First-principles data

The (Cl_O + Cu_Zn) complex in wurtzite ZnO was studied in r²SCAN, where its binding energy (positive if they attract) (Cl_O(+1) + Cu_Zn(0) → Cl_O–Cu_Zn(+1)) equals 0.42 eV.
The (In_Ga + H_i) complex in β-Ga2O3 was studied in HSE06, where its binding energy (positive if they attract) (In_Ga(0) + H_i(+1) → In_Ga–H_i(+1)) equals 0.04 eV.
The (N_Te + V_Te) complex in cubic ZnTe [F-43m, cubic] was studied in HSE06 (remark: N_Te–v_Te can rearrange into a lower defect; v_Te can rearrange into a lower defect), where its binding energy (positive if they attract) (Fermi level at the valence band's top) equals 0.82 eV, its binding energy (positive if they attract) (Fermi level at mid-gap) equals 0.71 eV and its binding energy (positive if they attract) (between neutral defects) equals 1.14 eV.
Within r²SCAN, Mg on Al's site next to interstitial H in theta-Al2O3 [C2/m] is found to have a binding energy (positive if they attract) (Mg_Al(-1) + H_i(+1) → Mg_Al–H_i(0)) of 0.85 eV and a binding energy (positive if they attract) (Mg_Al(-1) + H_i(-1) → Mg_Al–H_i(-2)) of -0.41 eV.
Within HSE06, the (Pt_Si + H_i) complex in diamond cubic Si [Fd-3m, cubic] is found to have a binding energy (positive if they attract) (Pt_Si(0) + H_i(+1) → Pt_Si–H_i(+1)) of 1.21 eV, a binding energy (positive if they attract) (Pt_Si(-1) + H_i(+1) → Pt_Si–H_i(0)) of 1.72 eV and a binding energy (positive if they attract) (Pt_Si(0) + H_i(-1) → Pt_Si–H_i(-1)) of 1.80 eV.
The (B_Si + Mg_Si) complex in β-Si3N4 was studied in HSE06, where its binding energy (positive if they attract) (Fermi level at mid-gap) equals -1.09 eV, its binding energy (positive if they attract) (Fermi level at the conduction band's bottom) equals -1.09 eV and its binding energy (positive if they attract) (between neutral defects) equals 0.95 eV.
Li on Ga's site next to Zn on Ga's site in wurtzite GaN [P63mc] was studied in HSE06 (remark: the host may rearrange around Li_Ga–Zn_Ga(+1); a lower state of Li_Ga–Zn_Ga(+1) may be missing), where its binding energy (positive if they attract) (Li_Ga(+1) + Zn_Ga(0) → Li_Ga–Zn_Ga(+1)) equals 1.49 eV.
Within PBE0, the (Si_Ge + V_Ge) complex in rutile GeO2 (remark: Si_Ge–v_Ge can rearrange into a lower defect; v_Ge can rearrange into a lower defect) is found to have a binding energy (positive if they attract) (Si_Ge(0) + v_Ge(-2) → Si_Ge–v_Ge(-2)) of 0.19 eV and a binding energy (positive if they attract) (Si_Ge(0) + v_Ge(-3) → Si_Ge–v_Ge(-3)) of 0.31 eV.
Within r²SCAN, the (N_O + F_i) complex in monoclinic ZrO2 (remark: N_O–F_i can rearrange into a lower defect; F_i can rearrange into a lower defect) is found to have a binding energy (positive if they attract) (N_O(-1) + F_i(-1) → N_O–F_i(-2)) of -0.10 eV.
Ag on Zn's site next to Al on Zn's site in zinc-blende ZnS [F-43m] was studied in HSE06, where its binding energy (positive if they attract) (Fermi level at the valence band's top) equals 0.12 eV, its binding energy (positive if they attract) (Fermi level at mid-gap) equals 0.50 eV, its binding energy (positive if they attract) (Fermi level at the conduction band's bottom) equals 0.50 eV and its binding energy (positive if they attract) (between neutral defects) equals 3.28 eV.
As on Si's site next to C on Si's site in 4H-SiC [P63mc] was studied in HSE06, where its binding energy (positive if they attract) (Fermi level at the valence band's top) equals 0.11 eV, its binding energy (positive if they attract) (Fermi level at mid-gap) equals 0.11 eV, its binding energy (positive if they attract) (Fermi level at the conduction band's bottom) equals 0.11 eV and its binding energy (positive if they attract) (between neutral defects) equals 0.11 eV.
The (W_Hf + V_Hf) complex in m-HfO2 was studied in r²SCAN (remark: W_Hf–v_Hf can rearrange into a lower defect; v_Hf(-4) may not be converged), where its binding energy (positive if they attract) (W_Hf(+2) + v_Hf(-4) → W_Hf–v_Hf(-2)) equals 2.43 eV and its binding energy (positive if they attract) (W_Hf(+1) + v_Hf(-4) → W_Hf–v_Hf(-3)) equals 1.34 eV.
The (Si_Al + V_O) complex in rhombohedral perovskite LaAlO3 was studied in PBE0, where its binding energy (positive if they attract) (Si_Al(+1) + v_O(+2) → Si_Al–v_O(+3)) equals -0.07 eV, its binding energy (positive if they attract) (Si_Al(+1) + v_O(+1) → Si_Al–v_O(+2)) equals -0.06 eV and its binding energy (positive if they attract) (Si_Al(+1) + v_O(0) → Si_Al–v_O(+1)) equals 0.15 eV.
The (O_N + V_B) complex in c-BN was studied in HSE06, where its binding energy (positive if they attract) (Fermi level at the valence band's top) equals 1.03 eV, its binding energy (positive if they attract) (Fermi level at mid-gap) equals 3.54 eV and its binding energy (positive if they attract) (between neutral defects) equals 6.08 eV.
Within PBE0, the (Ga_In + H_i) complex in bixbyite In2O3 is found to have a binding energy (positive if they attract) (Ga_In(0) + H_i(+1) → Ga_In–H_i(+1)) of 0.24 eV.
The (Al_Zr + Ga_Hf) complex in monoclinic HfZrO4 [Pc, monoclinic] (an ordered alloy) was studied in HSE06, where its binding energy (positive if they attract) (Fermi level at mid-gap) equals 0.14 eV.